With GGA-PBE, we obtain for ordered AlAs<sub>0.5</sub>Sb<sub>0.5</sub> (space group Cm) an a of 14.00 Å, a unit cell dimension b of 4.232 Å and a c of 7.329 Å.